We ran DFT (r2SCAN) on a neutral Ti vacancy (next to 4 Nb, 4 Pt and 6 Ti) in Ti4Nb3Pt2 (No. 164) (supercell size: 36 atoms) and found that its density of electronic states g(E) within roughly 0.4 eV on either side of the Fermi level is 0.814 states/eV per atom. We ran r2SCAN+rVV10 on V4MoWNi2 (No. 65) and found that its density of electronic states g(E) within roughly 0.4 eV on either side of the Fermi level is 1.146 states/eV per atom and its V2MoNi–V2WNi mixing energy (P4/mmm endmembers as reference) is 0.402 meV atom⁻¹. When CaFePC (No. 129) is calculated with DFT (r2SCAN), the density of electronic states g(E) within roughly 0.4 eV on either side of the Fermi level is 0.415 states/eV per atom, the spin polarization P close to the Fermi level is -37.80 % and the largest atomic spin magnetic moment is 1.973 μ_B. When ScFe12 (No. 139) is calculated with DFT (r2SCAN), the density of electronic states g(E) within roughly 0.4 eV on either side of the Fermi level is 0.618 states/eV per atom, the spin polarization P close to the Fermi level is -22.69 % and the largest atomic spin magnetic moment is 2.670 μ_B. When Ru2NiAgAl6 (No. 38) is calculated with WC, the density of electronic states g(E) within roughly 0.4 eV on either side of the Fermi level is 0.218 states/eV per atom. When a neutral Bi self-interstitial in Ti6Bi2N (No. 164) (supercell size: 27 atoms) is calculated with HSE12, the density of electronic states g(E) within roughly 0.4 eV on either side of the Fermi level is 0.481 states/eV per atom. We ran DFT (r2SCAN) on a neutral Mg-on-Pd antisite in Mg5Pd (No. 157) (supercell size: 72 atoms) and found that its density of electronic states g(E) within roughly 0.4 eV on either side of the Fermi level is 0.346 states/eV per atom. We ran r2SCAN+SOC on MgY2Rh3 (P-3m1) and found that its density of electronic states g(E) within roughly 0.4 eV on either side of the Fermi level is 0.338 states/eV per atom. When a Sb dopant on a Te site (site 1 of 4) in HfTiSe2Te2 (No. 156) (1/12 substitution) is calculated with rVV10, the density of electronic states g(E) within roughly 0.4 eV on either side of the Fermi level is 0.452 states/eV per atom. We ran DFT (r2SCAN) on a neutral O interstitial in CrAu12In3 (P4/mmm) (32-atom cell) and found that its density of electronic states g(E) within roughly 0.4 eV on either side of the Fermi level is 0.328 states/eV per atom, its spin polarization P close to the Fermi level is -0.34 %, its total magnetic moment per cell is 8.63 μ_B and its largest atomic spin magnetic moment is 3.966 μ_B. We ran MVS on Ti6CoSe2 (No. 157) and found that its density of electronic states g(E) within roughly 0.4 eV on either side of the Fermi level is 0.713 states/eV per atom. We ran optPBE-vdW on MgLaNi2P2 (P-3m1) and found that its density of electronic states g(E) within roughly 0.4 eV on either side of the Fermi level is 0.464 states/eV per atom. We ran vdW-DF-cx on an Au dopant on a Pt site (site 2 of 3) in V4MoPt5 (No. 123) (10% Au substitution) and found that its density of electronic states g(E) within roughly 0.4 eV on either side of the Fermi level is 0.852 states/eV per atom. When Ta3HfO8 (No. 47) is calculated with TPSS, the density of electronic states g(E) within roughly 0.4 eV on either side of the Fermi level is 0.397 states/eV per atom. When a Mo dopant on a Hf site (12-fold site) in Hf5Te4 (No. 87) (6.67% Mo substitution) is calculated with rev-vdW-DF2, the density of electronic states g(E) within roughly 0.4 eV on either side of the Fermi level is 0.519 states/eV per atom. When AgSbH5F (No. 107) is calculated with DFT (r2SCAN), the density of electronic states g(E) within roughly 0.4 eV on either side of the Fermi level is 0.068 states/eV per atom. We ran DFT (PBEsol) on a neutral Ge vacancy in CaCuPtGe2 (I-4m2) (25-atom cell) and found that its density of electronic states g(E) within roughly 0.4 eV on either side of the Fermi level is 0.416 states/eV per atom. When Ag12In6Sn (No. 148) is calculated with HISS, the density of electronic states g(E) within roughly 0.4 eV on either side of the Fermi level is 0.271 states/eV per atom. When Sr3Au2Sn4 (No. 12) is calculated with DFT (r2SCAN), the density of electronic states g(E) within roughly 0.4 eV on either side of the Fermi level is 0.370 states/eV per atom, the Voigt–Reuss–Hill shear modulus is 26.30 GPa, the aggregate Young's modulus Y (VRH) is 67.05 GPa, the Poisson's ratio from the Hill-averaged bulk and shear moduli is 0.275, the longitudinal acoustic velocity (polycrystalline average) is 3.415 km/s and the speed of sound (shear waves, polycrystal) is 1.904 km/s. When YV6Sn6 (No. 191) is calculated with DFT (r2SCAN), the density of electronic states g(E) within roughly 0.4 eV on either side of the Fermi level is 0.563 states/eV per atom. We ran rev-vdW-DF2 on a neutral C interstitial defect in Y8Ge5Te (No. 82) (supercell size: 28 atoms) and found that its density of electronic states g(E) within roughly 0.4 eV on either side of the Fermi level is 0.524 states/eV per atom. We ran r2SCAN+SOC on a neutral La self-interstitial in La4BiAsSe2 (No. 10) (supercell size: 32 atoms) and found that its density of electronic states g(E) within roughly 0.4 eV on either side of the Fermi level is 0.472 states/eV per atom. We ran DFT (PBEsol) on Se substituting for B in Hf4In2BN (P-3m1) (1 in 4) and found that its density of electronic states g(E) within roughly 0.4 eV on either side of the Fermi level is 0.376 states/eV per atom. We ran BEEF-vdW on a Hf dopant on a Mo site (site 1 of 2) in molybdenum mononitride (No. 194) (1/36 substitution) and found that its density of electronic states g(E) within roughly 0.4 eV on either side of the Fermi level is 0.423 states/eV per atom.